Within r2SCAN+rVV10, a free-standing (101) film of 8 cation layers cut from polar orthorhombic (Pca21) HfO2 (polar axis c, with 1 × (O replaced by 2 Cl) on each face per 36 Å² cell, faces named by its polarization as cut) (remark: not checked against measurements; the film left that phase as it relaxed, and what it became depends on the search) is found to have a mean bond length of Cl bound to 1 cation (at the polarization's negative face) of 2.36 Å, a mean Bader charge of Cl bound to 1 cation (at the polarization's negative face) of -0.64 e, a mean bond length of Cl bound to 2 cations (at the polarization's negative face) of 2.68 Å, a mean Bader charge of Cl bound to 2 cations (at the polarization's negative face) of -0.69 e, a mean bond length of O bound to 3 cations (at the polarization's negative face) of 2.08 Å and a mean Bader charge of O bound to 3 cations (at the polarization's negative face) of -1.29 e.
a free-standing (001) film of 6 cation layers cut from monoclinic (P21/c) Hf0.5Zr0.5O2 (Hf and Zr in alternate planes, with 1 HCl taken up on each face per 27 Å² cell) was studied in r2SCAN+rVV10 (remark: not checked against measurements; sensitive to the arrangement of H), where its mean bond length of Cl bound to 1 cation (at the face with the higher vacuum level) equals 2.45 Å, its mean Bader charge of Cl bound to 1 cation (at the face with the higher vacuum level) equals -0.68 e, its mean bond length of O bound to 2 cations (at the face with the higher vacuum level) equals 1.98 Å, its mean Bader charge of O bound to 2 cations (at the face with the higher vacuum level) equals -1.25 e, its mean bond length of O bound to 3 cations (at the face with the higher vacuum level) equals 2.06 Å and its mean Bader charge of O bound to 3 cations (at the face with the higher vacuum level) equals -1.29 e.
a t-ZrO2 (112) slab in vacuum (P42/nmc, 8 cation layers) (Miller indices refer to a 3.6 × 3.6 × 5.2 Å cell, 1 O per 37 Å² cell on each surface replaced by 2 Cl each) was studied in r2SCAN+rVV10 (remark: not checked against measurements; it may have no barrier to the lower form; only metastable), where its mean bond length of Cl bound to 1 cation (at the surface) equals 2.44 Å, its mean Bader charge of Cl bound to 1 cation (at the surface) equals -0.66 e, its mean bond length of O bound to 3 cations (at the surface) equals 2.09 Å and its mean Bader charge of O bound to 3 cations (at the surface) equals -1.29 e.
Within r2SCAN+rVV10, an unsupported ultrathin film of rutile-phase TiO2 (P42/mnm) consisting of 6 cation planes parallel to (100) ((2×2) surface cell of 54 Å², 3 HCl adsorbed per side) (remark: not checked against measurements; sensitive to the arrangement of H) is found to have a mean bond length of Cl bound to 1 cation (at the face with the lower vacuum level) of 2.33 Å, a mean Bader charge of Cl bound to 1 cation (at the face with the lower vacuum level) of -0.58 e, a mean bond length of Cl bound to 2 cations (at the face with the lower vacuum level) of 2.42 Å, a mean Bader charge of Cl bound to 2 cations (at the face with the lower vacuum level) of -0.57 e, a mean bond length of O bound to 2 cations (at the face with the lower vacuum level) of 1.83 Å and a mean Bader charge of O bound to 2 cations (at the face with the lower vacuum level) of -1.06 e.